Simulation summary

cubic magnesium oxide (MgO) (space group Fm3̄m), Pt atom occupying a Mg lattice site, charge 0, spin 1, about Oh symmetry, nucleus: Mg with 6 O at 2.02 to 2.11 Å, 4.25 Å from the atom with the most spin, mean of 6 alike | PBEsol on HSE06 geometries | ²⁵Mg quadrupolar coupling constant CQ -2.91 MHz | Voronoi spin population of the atom 0.010 electrons
theta-alumina, complex formed by a Mg atom occupying an Al lattice site and a H interstitial defect, charge +1, spin 1/2, on the Al site with 6 O at a mean 1.93 Å, about C1 symmetry, nucleus: Mg with 6 O at 1.94 to 2.17 Å, part of the defect, 2.11 Å from the atom with the most spin | r2SCAN on HSE06 geometries (remark: HSE06, which gave the structure, may spread the hole too far) | ²⁵Mg quadrupolar coupling constant CQ -10.4 MHz | Voronoi spin population of the atom -0.004 electrons
beta-Ga2O3 (space group C2/m), In on Ga's site next to Mg on Ga's site, charge +1, spin 1, on the Ga site with 6 O at a mean 2.00 Å and the Ga site with 6 O at a mean 2.00 Å, about C1 symmetry, nucleus: Mg with 6 O at 1.96 to 2.15 Å, part of the defect, 2.15 Å from the atom with the most spin | DD-PBE0 on HSE06 geometries | ²⁵Mg quadrupolar coupling constant CQ -10.0 MHz | Voronoi spin population of the atom -0.007 electrons